* InGaAl2S4Se2 [Cm]: r2SCAN+D3(BJ) formation energy -0.95 eV/atom
* Hf3ZrS5Te3 [P3m1], Sb incorporated on the Te sublattice (site 3 of 3), 1 in every 12 substituted: rVV10 density of states within about 0.4 eV of the Fermi level 0.254 states/eV per atom
* Pd4Co3NiGe4 [I-42m]: SevenNet-l3i5 (machine-learned potential) bulk modulus 166 GPa
* Zr3TiCo4Ge4 [Cm]: r²SCAN density 7.693 g/cm³, mean distance to the nearest neighbour 2.441 Å, lattice constant a 14.72 Å, lattice constant b 4.042 Å, lattice constant c 6.987 Å, β of the conventional cell 118.3 °